{"formula": "Sc2Pd4ZnIn", "sg": "C2/m", "case": "R-3m order", "xc": "r2SCAN meta-GGA", "electronic DOS in a window of about ±0.4 eV centered on the Fermi energy [states/eV per atom]": 0.517}
{"formula": "Cs₃NiO₂", "sg": "P4₂/mnm, No. 136", "xc": "DFT (PBEsol)", "formation enthalpy [eV per atom]": -1.01}